Simulation summary

| Compound | Symmetry | Case | Theory | Calculated band gap [eV] |
|---|---|---|---|---|
| Na2MgCl2Br2 | Cmmm, #65 | - | vdW-DF2 | 4.14 |
| In3Bi3Te5Se | Cm, #8 | - | HISS | 0.69 |
| C18Br6 | Fdd2, #43 | under 1.5 GPa | DD-RSH-CAM | 2.22 |
| intermetallic TaPt6Pb | P4/mmm, #123 | - | DFT-r2SCAN | 0.00 |
| ordered Hg0.2Zn0.8Te | R3m, #160 | +1% [0001] uniaxial strain | DFT-HSE06 | 1.22 |
| intermetallic Nb7Mn | I4/mmm, #139 | - | PBEsol+DMFT | 0.00 |
| cadmium chromium vanadium oxide CdCr2VO6 | R3, #146 | uniaxially strained by +3% along [11-20], zero transverse strain | DFT-HSE06 | 2.38 |
| C6H8Al2O4 | P-1 | +2% uniaxial strain along [001], other dimensions held | rMS-RPBEl | 3.09 |